Simulation summary

formula, symmetry, system, method, result
indium monoselenide, #59, "Cd-for-In substitution (CdIn) (6-fold site), 1 of 12 replaced", DFT (r2SCAN), lattice constant a 4.080 Å; lattice constant b 14.95 Å; lattice constant c 5.542 Å; mean distance from the doped site to its 6 nearest neighbours 3.020 Å; change in volume per atom 0.411 %
Ca2NiTe4O10Cl2, P-1, "Sb substituting for Te (4-fold site), 1 in 8", hybrid DFT (HSE06), lattice constant a 5.437 Å; lattice constant b 7.258 Å; lattice constant c 8.770 Å; mean distance from the doped site to its 4 nearest neighbours 2.118 Å; change in volume per atom -0.523 %
ScGaAl2O6, #164, -, DFT (r2SCAN), lattice constant a 3.140 Å; lattice constant c 11.66 Å; density 4.413 g/cm³; mean distance to the nearest neighbour 1.901 Å; shortest distance between two atoms 1.813 Å
SiGe5N8, Pm, -, DFT (r2SCAN), lattice constant a 7.965 Å; lattice constant b 3.052 Å; lattice constant c 7.980 Å
rhombohedral lanthanum gallate, #167, "vanadium-for-Ga substitution, 1 of 8 replaced", DFT (r2SCAN), lattice constant a 5.541 Å; lattice constant c 13.34 Å; mean distance from the doped site to its 6 nearest neighbours 1.997 Å; change in volume per atom 0.272 %
YPd6Sb4, #187, "P-for-Sb substitution (PSb) (6-fold site), 1 of 12 replaced", DFT (r2SCAN), lattice constant a 7.660 Å; lattice constant c 4.141 Å; mean distance from the doped site to its 6 nearest neighbours 2.561 Å; change in volume per atom -1.401 %
Mg3Sc2Au2Zn, P-4m2, -, DFT (r2SCAN), lattice constant a 4.690 Å; lattice constant c 6.747 Å
Co3Al3Si4, Im-3m, "Zn substituting for Al, 1 in 12", DFT (r2SCAN), lattice constant a 8.038 Å; mean distance from the doped site to its 4 nearest neighbours 2.440 Å; change in volume per atom 0.038 %
Sc3GaO, Pm-3m, "N substituting for O, 1 in 7", DFT (r2SCAN), lattice constant a 4.341 Å; mean distance from the doped site to its 6 nearest neighbours 2.156 Å; change in volume per atom 0.324 %
ordered Ba0.25Sr0.75O, #221, "P-for-O substitution (PO) (next to 6 Sr), 1 of 16 replaced", DFT (r2SCAN), lattice constant a 5.344 Å; mean distance from the doped site to its 6 nearest neighbours 2.875 Å; change in volume per atom 4.182 %
ordered Ga0.75Al0.25As, #115, "Si-for-Ga substitution (SiGa) (site 1 of 2), 16.7% Si substitution", DFT (r2SCAN), lattice constant a 4.046 Å; lattice constant c 11.13 Å; mean distance from the doped site to its 4 nearest neighbours 2.399 Å; change in volume per atom -0.009 %
ZrTiO4, P2/c, -, DFT (r2SCAN), lattice constant a 4.908 Å; lattice constant b 5.186 Å; lattice constant c 5.054 Å